ωB97M-V//ωB97X-D3(BJ) predicts that cleavage of the TiF–OH bond in gas-phase TiF(OH) (remark: not checked against measurements) has a BDE at 0 K of 5.19 eV.
CCSD(T)//ωB97X-D3(BJ) gives the reaction NiF<sub>3</sub>(g) → NiF<sub>2</sub>(g) + F(g) (remark: not checked against measurements) a BDE at 0 K of 1.75 eV.
CCSD(T)//ωB97X-D3(BJ) gives the reaction MoOClI(g) → MoOCl(g) + I(g) (remark: not checked against measurements; some of this molecule's thresholds have a large triples correction) a BDE at 0 K of 3.03 eV.
PBE0-D3(BJ)//ωB97X-D3(BJ) predicts that the reaction MoCl(NH<sub>2</sub>)(g) → Mo(NH<sub>2</sub>)(g) + Cl(g) (remark: not checked against measurements; a structure keeps a stray imaginary mode) has a BDE at 0 K of 4.42 eV.